Simulation summary

1. monoclinic Al₃B₅N₅P₃ (space group Cm): rVV10 ΔEf -0.60 eV/atom